Ba$_{3}$La$_{6}$CoCu$_{2}$ (space group No. 162) was studied in HISS (remark: doubtful: the cell and its end members may not have kept one structure), where its energy of mixing from BaLa2Co and BaLa2Cu in the P-3m1 structure equals -25.15 meV/atom.